Calculated properties

| Crystal | Space group | Method | Remark | Result |
|---|---|---|---|---|
| tetragonal Ir$_{2}$PdZn$_{9}$ | P4/mmm | r2SCAN | - | average Bader volume per Ir atom 19.7 Å3; average Bader volume per Pd atom 17.5 Å3; average Bader volume per Zn atom 11.9 Å3 |
| monoclinic Pd$_{3}$Se$_{2}$ | C2/c | r2SCAN | elastically unstable | single-crystal elastic constant C46 14.2 GPa |